Q: What does binary-encounter-Bethe (BEB) theory on Hartree-Fock orbitals with an ωB97M-V threshold give for gaseous Si(vinyl)F3 (name: trifluoro(vinyl)silane) (remark: not checked against measurements)?
A: The peak electron-impact total ionization cross section (TICS) is 8.94 Å² and the energy of the electron-impact ionisation cross-section maximum is 98 eV.

Q: What does binary-encounter-Bethe (BEB) theory on Hartree-Fock orbitals with an ωB97M-V threshold give for gaseous Ir(acac)2 (name: bis(acetylacetonato)iridium) (remark: not checked against measurements; Hartree-Fock's electronic state may differ from DFT's)?
A: The peak electron-impact total ionization cross section (TICS) is 33.9 Å² and the energy of the electron-impact ionisation cross-section maximum is 82 eV.

Task: estimate the binary-encounter-Bethe (BEB) theory on Hartree-Fock orbitals with an ωB97M-V threshold result for gaseous Mo(NtBu)Me2 (name: (tert-butylimido)dimethylmolybdenum) (remark: not checked against measurements; Hartree-Fock's electronic state may differ from DFT's).
Answer: peak electron-impact total ionization cross section (TICS) 23.2 Å² and energy of the electron-impact ionisation cross-section maximum 74 eV

Q: What does binary-encounter-Bethe (BEB) theory on Hartree-Fock orbitals with an ωB97M-V threshold give for gaseous AsEt (name: ethylarsenic) (remark: not checked against measurements)?
A: The peak electron-impact total ionization cross section (TICS) is 9.90 Å² and the energy of the electron-impact ionisation cross-section maximum is 63 eV.

Q: What does binary-encounter-Bethe (BEB) theory on Hartree-Fock orbitals with an ωB97M-V threshold give for gaseous CrO(OH) (name: hydroxooxochromium) (remark: not checked against measurements; its ionization threshold is unsure; Hartree-Fock's electronic state may differ from DFT's)?
A: The peak electron-impact total ionization cross section (TICS) is 6.22 Å² and the energy of the electron-impact ionisation cross-section maximum is 102 eV.

Q: What does binary-encounter-Bethe (BEB) theory on Hartree-Fock orbitals with an ωB97M-V threshold give for gaseous Rh(CNMe) (name: (methyl isocyanide)rhodium) (remark: not checked against measurements; Hartree-Fock's electronic state may differ from DFT's)?
A: The peak electron-impact total ionization cross section (TICS) is 11.8 Å² and the energy of the electron-impact ionisation cross-section maximum is 75 eV.

Task: estimate the binary-encounter-Bethe (BEB) theory on Hartree-Fock orbitals with an ωB97M-V threshold result for gaseous AsHCl2 (name: dichloroarsine) (remark: not checked against measurements).
Answer: peak electron-impact total ionization cross section (TICS) 10.1 Å² and energy of the electron-impact ionisation cross-section maximum 67 eV

Q: What does binary-encounter-Bethe (BEB) theory on Hartree-Fock orbitals with an ωB97M-V threshold give for gaseous C2HF (name: fluoroacetylene)?
A: The peak electron-impact total ionization cross section (TICS) is 4.78 Å².

Task: estimate the binary-encounter-Bethe (BEB) theory on Hartree-Fock orbitals with an ωB97M-V threshold result for gaseous SiMe3(NHSiMe3) (name: hexamethyldisilazane (HMDS)) (remark: not checked against measurements).
Answer: peak electron-impact total ionization cross section (TICS) 25.7 Å² and energy of the electron-impact ionisation cross-section maximum 72 eV

Task: estimate the binary-encounter-Bethe (BEB) theory on Hartree-Fock orbitals with an ωB97M-V threshold result for gaseous [InI3]2 (name: indium triiodide dimer) (remark: not checked against measurements).
Answer: peak electron-impact total ionization cross section (TICS) 35.7 Å² and energy of the electron-impact ionisation cross-section maximum 58 eV

Q: What does binary-encounter-Bethe (BEB) theory on Hartree-Fock orbitals with an ωB97M-V threshold give for gaseous Hf(OEt)3 (name: triethoxohafnium) (remark: not checked against measurements; Hartree-Fock's electronic state may differ from DFT's)?
A: The peak electron-impact total ionization cross section (TICS) is 24.8 Å² and the energy of the electron-impact ionisation cross-section maximum is 80 eV.

Q: What does binary-encounter-Bethe (BEB) theory on Hartree-Fock orbitals with an ωB97M-V threshold give for gaseous GaMe3(OH2) (name: aquatrimethylgallium) (remark: not checked against measurements)?
A: The peak electron-impact total ionization cross section (TICS) is 14.6 Å² and the energy of the electron-impact ionisation cross-section maximum is 76 eV.

Q: What does binary-encounter-Bethe (BEB) theory on Hartree-Fock orbitals with an ωB97M-V threshold give for gaseous Si2H4 (name: disilene)?
A: The peak electron-impact total ionization cross section (TICS) is 9.04 Å².

Task: estimate the binary-encounter-Bethe (BEB) theory on Hartree-Fock orbitals with an ωB97M-V threshold result for gaseous SiCl2(OH)2 (name: dichlorodihydroxysilane) (remark: not checked against measurements).
Answer: peak electron-impact total ionization cross section (TICS) 11.3 Å² and energy of the electron-impact ionisation cross-section maximum 82 eV

Q: What does binary-encounter-Bethe (BEB) theory on Hartree-Fock orbitals with an ωB97M-V threshold give for gaseous Ta(NEt2) (name: (diethylamido)tantalum) (remark: not checked against measurements; its ionization threshold is unsure; Hartree-Fock's electronic state may differ from DFT's)?
A: The peak electron-impact total ionization cross section (TICS) is 19.1 Å² and the energy of the electron-impact ionisation cross-section maximum is 68 eV.

Q: What does binary-encounter-Bethe (BEB) theory on Hartree-Fock orbitals with an ωB97M-V threshold give for gaseous FeO(OH) (name: hydroxooxoiron) (remark: not checked against measurements; its ionization threshold is unsure; Hartree-Fock's electronic state may differ from DFT's; a ground state's spin is unsure)?
A: The peak electron-impact total ionization cross section (TICS) is 6.11 Å² and the energy of the electron-impact ionisation cross-section maximum is 104 eV.

Task: estimate the binary-encounter-Bethe (BEB) theory on Hartree-Fock orbitals with an ωB97M-V threshold result for gaseous 4-FC6H4NH2 (name: 4-fluoroaniline).
Answer: peak electron-impact total ionization cross section (TICS) 15.0 Å²

Q: What does binary-encounter-Bethe (BEB) theory on Hartree-Fock orbitals with an ωB97M-V threshold give for gaseous GaH3(OH2) (name: aquatrihydridogallium) (remark: not checked against measurements)?
A: The peak electron-impact total ionization cross section (TICS) is 6.75 Å² and the energy of the electron-impact ionisation cross-section maximum is 74 eV.

Q: What does binary-encounter-Bethe (BEB) theory on Hartree-Fock orbitals with an ωB97M-V threshold give for gaseous SiBr2 (name: dibromosilylene) (remark: not checked against measurements)?
A: The peak electron-impact total ionization cross section (TICS) is 11.2 Å² and the energy of the electron-impact ionisation cross-section maximum is 59 eV.

Q: What does binary-encounter-Bethe (BEB) theory on Hartree-Fock orbitals with an ωB97M-V threshold give for gaseous Mg(NH2) (name: amidomagnesium) (remark: not checked against measurements)?
A: The peak electron-impact total ionization cross section (TICS) is 6.31 Å² and the energy of the electron-impact ionisation cross-section maximum is 54 eV.

Q: What does binary-encounter-Bethe (BEB) theory on Hartree-Fock orbitals with an ωB97M-V threshold give for gaseous ZrCl3(OSiH3) (name: trichloro(siloxo)zirconium) (remark: not checked against measurements; Hartree-Fock's electronic state may differ from DFT's)?
A: The peak electron-impact total ionization cross section (TICS) is 17.3 Å² and the energy of the electron-impact ionisation cross-section maximum is 74 eV.

Q: What does binary-encounter-Bethe (BEB) theory on Hartree-Fock orbitals with an ωB97M-V threshold give for gaseous W(CO)5(N2) (name: pentacarbonyl(dinitrogen)tungsten) (remark: not checked against measurements; its ionization threshold is unsure; Hartree-Fock's electronic state may differ from DFT's)?
A: The peak electron-impact total ionization cross section (TICS) is 20.6 Å² and the energy of the electron-impact ionisation cross-section maximum is 89 eV.

Q: What does binary-encounter-Bethe (BEB) theory on Hartree-Fock orbitals with an ωB97M-V threshold give for gaseous ZrCl3(NCO) (name: trichloro(isocyanato)zirconium) (remark: not checked against measurements; Hartree-Fock's electronic state may differ from DFT's)?
A: The peak electron-impact total ionization cross section (TICS) is 16.0 Å² and the energy of the electron-impact ionisation cross-section maximum is 80 eV.

Q: What does binary-encounter-Bethe (BEB) theory on Hartree-Fock orbitals with an ωB97M-V threshold give for gaseous P(vinyl)2 (name: divinylphosphorus) (remark: not checked against measurements)?
A: The peak electron-impact total ionization cross section (TICS) is 13.0 Å² and the energy of the electron-impact ionisation cross-section maximum is 68 eV.